Computed values

compound  symmetry  system  functional  remark  result
L12 MnPt3  -  Ti_Mn, on 1 of 8 sublattice sites  SOGGA  -  spin polarization near the Fermi level 34.46 %; total magnetic moment per cell 29.38 Bohr magnetons; largest local magnetic moment (spin contribution) 3.685 Bohr magnetons
Pd2In  Pnma, #62  -  MS-B86bl  -  D(E) averaged from about 0.4 eV below to about 0.4 eV above E_F 0.410 states/eV per atom
CaTi2O4  Cmcm, #63  Te_Ti, on 1 of 12 sublattice sites  r2SCAN+rVV10  -  substitution energy 6.73 eV
Sc2TeSe  R-3m  neutral Te interstitial, 28-atom cell, from the pure elements  PET-MAD-S 1.6 (machine-learned potential)  -  formation enthalpy 3.52 eV
CaMgW2O8  I-4  -  PBEsol  doubtful: the cell is unstable against strain in DFT  arithmetic mean of the Voigt and Reuss shear moduli 13.54 GPa; Young's modulus (Voigt–Reuss–Hill average) 38.67 GPa; Poisson's ratio from the Hill-averaged bulk and shear moduli 0.429
Ca6Pd2Ge  P-62m, #189  -  MACE-MPA-0 (machine-learned potential)  -  elastic constant C44 27.13 GPa; Poisson's ratio from the Hill-averaged bulk and shear moduli 0.302; longitudinal wave speed c_L in a polycrystal 4.001 km/s; transverse sound velocity v_t of the polycrystalline aggregate 2.129 km/s; Θ_D (elastic) 233.8 K
BaLa2Co  P-3m1  -  HISS  -  D(E) averaged from about 0.4 eV below to about 0.4 eV above E_F 0.861 states/eV per atom
Nb3Ru  P4/mmm  Mo substituting for Nb (next to 8 Nb), 1 in 24  SG4  -  D(E) averaged from about 0.4 eV below to about 0.4 eV above E_F 0.624 states/eV per atom